With r²SCAN, we obtain for Al2S3 (Pna21) a density of 2.732 g/cm³, a mean distance to the nearest neighbour of 2.282 Å, a lattice constant a of 6.136 Å, a lattice constant b of 10.47 Å, a lattice constant c of 11.36 Å and a mean distance from the S site to its first shell of neighbours of 2.411 Å. Measurements on Al2S3 (wurtzite) find a density of 2550 kg/m³.
Calculations on Mg6SnO8 (Fm-3m) (+0.75% biaxial strain in the (001) plane) with LAK yield an electron effective mass of 0.36 electron masses.
With GGA-PBEsol, we obtain for LaPdMnGe2 (I-4m2, tetragonal) (up-up-down spin configuration) (remark: doubtful) an energy relative to the parallel start of 17.14 meV per Mn atom.
Calculations on Al9In3N2 (P-3m1) with r²SCAN yield a calculated band gap of 0.00 eV.
Calculations on UPtSn (P-62m, hexagonal) with HISS yield a density of states within about 0.2 eV of the Fermi level of 0.227 states/eV per atom, a spin polarisation near the Fermi level of 42.62 % and a largest spin moment on one atom of 2.710 μB.
Calculations on CdSn2S3 (Cmcm, orthorhombic) with TASK yield a density of states within about 0.4 eV of the Fermi level of 0.037 states/eV per atom.
Calculations on C4H8N10O8 (P-1, triclinic) with vdW-DF3-opt2 (remark: doubtful) yield a hole mass (harmonic mean over directions) of 6.839 m_e.
Calculations on SnZn4Se4Te (R3m) with HSE yield a calculated band gap of 0.00 eV.
With HSEsol, we obtain for Ca2Ni2O5 (P4/mmm, tetragonal) (ε_biax = +3.6% in the (110) plane, all other strains zero) an energy relative to the unstrained cell of 30.80 meV/atom and a mean in-plane stress, positive in tension of 12.00 GPa.
Calculations on LaZnHfAs3 (P21/m, monoclinic) with HSE yield a density of states within about 0.4 eV of the Fermi level of 0.084 states/eV per atom.
With LDA, we obtain for Hf3V3GeSi2 (P-62m) a volume of 15.4 Å³ per atom.
With r²SCAN, we obtain for Ta3Cu5 (P4/mmm) (+2.4% biaxial strain in the (001) plane, other dimensions held) a mean distance to the nearest neighbour of 2.655 Å, a shortest distance from Ta to its first shell of neighbours of 2.774 Å and a longest distance from Ta to its first shell of neighbours of 2.834 Å.